La3CuGeS7 in P63 by r2SCAN -> static dielectric constant 15.2
TaNbTc2 in Fm-3m by phonons alone in r2SCAN, at 300 K -> r2SCAN electron mean free path at room temperature 39.0 nm